First-principles data

## diamond-cubic Ge [Fd-3m], substitutional Ta dopant (Ta_Ge), charge state -1, 2 unpaired electrons
r²SCAN results
off-centre shift of tantalum relative to the lattice site: 0.00 angstrom

## the reaction cyclo[CH(SiH3)CHCHCHCH]* → (Cp)* + SiH3* on Co/Si-terminated CoSi2(110)
rev-vdW-DF2 results
remark: this method missed its lab check; it probably has a faster way to split
reaction barrier measured from the adsorbed reactant: 1.98 eV
transition-state energy relative to the gas-phase reactant: 0.56 eV

## bare Mo(110), F atom (bonded to 3 Mo of the surface; one of 3 alike) of the adsorbed product of the step WF4* → WF3* + F* (earlier: WF6 dissociates at its bond to F, then the fragment gives F to the face), coverage 0.89 per nm²
r2SCAN on r2SCAN+rVV10 geometries results
remark: the product may have lower forms
net Bader charge of the fluorine atom in the ground state: -0.73 e
F Bader charge (core-hole state, incl. hole charge): -0.08 e
extra electrons in the adsorbate's Bader volumes with the core hole relative to the ground state (overestimate of charge transfer): 0.40

## CH3C(C)CHC(CH2)CH3/Ru(0001)
RPBE//rev-vdW-DF2 results
remark: the same calculation in rev-vdW-DF2 missed its lab check
formation energy relative to CH4(g) and H2(g): 7.08 eV

## amorphous indium gallium zinc oxide with an atomic ratio of In:Ga:Zn = 1:4:1, In atom (neighbours O at 2.13, 2.17, 2.20, 2.23, 2.29 and 2.44 Å; nearest metal Ga at 3.29 Å; 5.29 Å from the defect) at an O vacancy (charge +1; the missing O was bonded to 3 Ga; nearest metals Ga at 1.7 Å, Ga at 2.1 Å, Ga at 2.4 Å, Ga at 3.4 Å and In at 3.6 Å)
HSE06 on r2SCAN geometries results
remark: not checked against measurements; a learned potential made the glass; this method's Ga and In couplings were 30 to 70% too small in two measured radicals; the isotropic part lacks core polarization; this form is never the stable one in HSE06
A_iso(¹¹⁵In): 57.2 MHz
smallest-magnitude principal value of the ¹¹⁵In hyperfine tensor: 55.1 MHz
middle eigenvalue of the In-115 hyperfine matrix (ordered by magnitude): 55.2 MHz
strongest principal hyperfine coupling to the indium-115 nucleus: 61.4 MHz

## bare TiN(100), reaction [C2H5O]* + MoCl5 → Cl* + [C2H5O]MoCl4 at a full inhibitor layer of ethanol (bound by EtOH → C2H5O* + ½ H2; 6.7 per nm²), less one molecule per cell,, 1.78 nm² cell, gas at 10 Pa
transition-state theory on rev-vdW-DF2//r2SCAN+rVV10 results
remark: not checked against measurements; no saddle was found; the products lie above the transition state; with estimated vibrations
decadic logarithm of the reaction probability per incident molecule at 400 °C: 0.0

## non-crystalline InGaZnO4, O atom (bonded to 3 In and 1 Zn; 3.93 Å from the defect) at interstitial H (charge -1; as H on metal; nearest metals Zn at 1.6 Å, Ga at 1.8 Å, Ga at 2.7 Å, In at 3.1 Å and Ga at 3.3 Å)
r²SCAN results
remark: not checked against measurements; a learned potential made the glass; usually not the lowest form at this charge; without the cell's charged background, about 0.2 eV higher per unit of positive charge; with the core hole its sign may differ
O 1s XPS binding energy shift (initial-state approximation) referenced to the mean of all O sites in the defect-free film: 0.24 eV
initial-state O 1s core-level shift (CLS) from the same atom's binding energy in the pristine structure: -0.03 eV

## free-standing (001) nanosheet of β-Ga2O3 (C2/m) containing 6 layers of cations, 2×1 slab supercell, top and bottom each binding 2 NH3 per 37 Å² cell, (hkl) in the 12.2 × 3.0 × 5.8 Å setting
PBEsol on r2SCAN+rVV10 geometries results
remark: not checked against measurements
surface energy σ (mean of both faces, relative to the crystal and free NH3 at 0 K): 0.03 J m⁻²
energy relative to the bulk β (C2/m) phase and free NH3 at 0 K: 5.9 meV per cation
integral adsorption energy per NH3, starting from the uncovered film (negative for exothermic uptake): -1.613 eV

## a-SiO2 with an OH site density of 4.1 sites/nm², reaction O-H* + GeH4 → O-GeH3* + H2, 1.45 nm² supercell
r2SCAN+rVV10 results
remark: not checked against measurements; one patch of a glass that a learned potential made; the slab has a lower form
final-state energy with products adsorbed, relative to reactants at infinite separation: -0.29 eV
ΔEr for non-interacting reactants going to non-interacting products: -0.23 eV
reaction energy for desorption of the gaseous product: 0.06 eV

## F on O's site in amorphous In-Zn oxide (In:Zn = 5:1), mean over sites
HSE06 results
remark: a learned potential made the glass; not checked against measurements; the sites that gave a value needn't be typical
incorporation energy of ½F2 into the O vacancy (initial charge +2, final charge +1, Fermi energy at the CBM, negative if exothermic): -3.89 eV
incorporation energy of ½F2 into the O vacancy (initial charge 0, final charge +1, Fermi energy at the CBM, negative if exothermic): -5.05 eV

## gaseous RuO, name: ruthenium monoxide
ωB97M-V//ωB97X-D3(BJ) results
ground state multiplicity M: 5

## clean monoclinic HfO2(001) surface, etch step Br2(g) → Br (on 1 Hf and 1 O) + Br (on 2 Hf) (Br2 breaking its Br-Br bond), 1.06 nm² surface cell
r2SCAN+rVV10 results
remark: the surface is metastable, as it has a lower form
change in zero-point energy on adsorption, before reaction: 0.02 eV
ZPVE correction to ΔE_rxn (product relative to separated reactants): 0.02 eV